Simulation summary

r2SCAN ΔSCF on r2SCAN+rVV10 geometries predicts that a surface Al atom (bonded to 4 O; 2.9 Å below the adsorbate-free surface's top heavy atom) beside reacted CF2 (turned into CH2F2O (with H2O from the slab, with no bond to the surface)) on OH-terminated amorphous Al2O3 (7.2 OH nm⁻²) (areal coverage of 0.90 per square nanometer) (remark: its lab check passed, but had no case like this; one small patch, and a learned potential made the glass; the surface is metastable, as it has a lower form; other products may be lower) has an Al 2p3/2 BE shift from the substrate signal of 0.33 eV, an Al 2p3/2 core-level shift excluding final-state screening, relative to the same line of the substrate of 0.10 eV and a final-state term of ΔE_B(Al 2p3/2) relative to the substrate peak of 0.23 eV.